Calculated properties

Compound; Symmetry; System; Method; Remark; Result
Chevrel-phase Mo6LaS8; -; DFT-r2SCAN optimised crystal structure; r²SCAN; -; "specific Sharvin conductance, (0001) plane 0.227 ×10¹⁵ S/m²; specific Sharvin conductance, (10-10) plane 0.109 ×10¹⁵ S/m²; specific Sharvin conductance, (11-20) plane 0.108 ×10¹⁵ S/m²; specific Sharvin conductance, (10-11) plane 0.154 ×10¹⁵ S/m²"
an O vacancy near the interface of amorphous HfO2 on amorphous SiO2; -; 5.5 Å into the amorphous HfO2 from interface 1, total charge +2, reaction: H in the O vacancy + H on a nearby anion → the vacancy + H2; HISS; "one path at one site in one model; not checked against measurements"; E_TS − E_IS 1.17 eV
isolated neutral La–Tl atom pair; -; lowest-energy state found, with respect to the isolated atoms; scalar-relativistic MP2; not checked against measurements; "interaction potential at an internuclear distance of 0.45 Å 6683.2 eV; interaction potential at an internuclear distance of 0.5 Å 4853.3 eV; interaction potential at an internuclear distance of 0.6 Å 2680.5 eV; interaction potential at an internuclear distance of 0.8 Å 946.7 eV; interaction potential at an internuclear distance of 0.9 Å 591.7 eV; interaction potential at an internuclear distance of 1 Å 374.4 eV"
bixbyite In2O3; Ia-3, No. 206; Al replacing In adjacent to Si replacing In, charge +1, on the In site with 6 O at 2.18 Å and the In site with 6 O at 2.13 to 2.23 Å, atom: O with 1 Si at 1.69 Å and 2 In at 2.36 to 2.47 Å, 1.7 Å from the defect; HSE06 ΔSCF on r²SCAN geometries; such values missed their lab check; O 1s core-level shift relative to the perfect crystal 0.75 eV
Σ33 (225)[1-10] symmetric tilt grain boundary in bcc Mo; -; -; PBEsol + Landauer transport; the same calculation in r2SCAN missed its lab check; "area-normalized resistance 0.716 fΩ m²; average electron reflection coefficient 47.2 %; Landauer–Büttiker conductance per unit area 0.6602 ×10¹⁵ S/m²"
F⁻ + AlF(NH2) dissociation channel of isolated AlF2(NH2)⁻; -; -; ωB97M-V//ωB97X-D3(BJ); not checked against measurements; energy change on dissociation at 0 K 3.68 eV
beta-Ga2O3; C2/m, No. 12; O interstitial, charge -1, spin 1/2, about Ci symmetry, nucleus: O with 2 Ga at 2.00 Å and 2 O at 2.13 Å, part of the defect and with the most spin; HSE; this charge is never the stable one; N_p↑ − N_p↓ in the atom's PAW sphere 0.614 electrons
a-SiO2/a-InGaZnO4 stack (model 2); -; "O atom (bonded to 1 H at 0.97 Å and 2 Ga at 1.95 Å; bonded to the added H; 4.1 Å into the amorphous InGaZnO4 from the interface) at N on O's site with added H (charge +4; spin moment 2 μB; 2.6 Å into the amorphous InGaZnO4 from the interface) in a stack"; HSE; "one small model of the interface; includes a wider rearrangement of the stack"; oxygen partial atomic charge (IAO scheme, ground state) -0.72 e
isolated neutral P–Re atom pair; -; lowest electronic state found, unrestricted calculation; scalar-relativistic r²SCAN; -; "expectation value of S² at a separation of 1.2 Å 2.01; expectation value of S² at a separation of 1.3 Å 2.01; expectation value of S² at a separation of 1.4 Å 1.00; expectation value of S² at a separation of 1.5 Å 1.00; expectation value of S² at a separation of 1.6 Å 1.00; expectation value of S² at a separation of 1.8 Å 1.00"
adsorbed SiHN(C(CH3)(NCH3))(CH3) on the (111) surface of nickel; -; -; optB88-vdW//rev-vdW-DF2; the same calculation in rev-vdW-DF2 missed its lab check; ΔE_f [CH4(g)/NH3(g)/SiH4(g)/H2(g) reference] 1.95 eV
In-doped wurtzite AlN with In on 25% of cation sites; -; relaxed lattice parameters and positions (zero stress), one Al36In12N48 SQS, no configurational averaging; r²SCAN; the same calculation in r2SCAN+rVV10 missed its lab check; "basal-plane high-frequency permittivity ε_∞,11, 3 ∥ c 4.78; ε_∞,∥ 4.99"
silanol-terminated SiO2 (α-cristobalite, (101) face) with 4.9 single ≡Si–OH sites per nm²; -; "O atom (in C6H20Hf2N3O3; bonded to H and Hf; accepting an H bond from O) of the adsorbed product of the step Hf-O-H* + Hf(NMe2)4 → Hf-O-Hf(NMe2)3* + HNMe2 (earlier: HfCl4 binds at O-H and loses Cl as HCl, then H2O replaces the grafted group's Cl with OH, releasing HCl (three times)), adsorbed at an areal density of 0.61/nm²"; r²SCAN ΔSCF on r²SCAN+rVV10 geometries; "its lab check passed, but had no case like this; the product may have lower forms"; "oxygen 1s ionisation energy referred to the adsorbate-free surface's vacuum level after calibration against a single measured line 537.92 eV; XPS chemical shift of O 1s from the substrate component -0.05 eV; O 1s CLS in the initial-state approximation, relative to the substrate peak 0.01 eV; final-state component of the O 1s CLS (referenced to the substrate line) -0.06 eV"